Simulation summary

Calculations on La₄N₃H₂F (space group No. 10) with PBEsol yield a formation energy of -1.6 eV/atom.
Calculations on Mg3CdO4 (space group Pm-3m) with PBEsol yield a formation energy of -2.3 eV/atom.
Calculations on the hafnium zirconium tin sulfide HfZrSn₂S₈ (space group No. 6) with MS2 (remark: doubtful: it includes the strain energy of another functional's geometry) yield a formation energy of -1.1 eV/atom.
With WC, we obtain for Ca2TiMnO6 (space group P4/mmm) (remark: doubtful: it includes the strain energy of another functional's geometry) a formation energy of -2.7 eV/atom.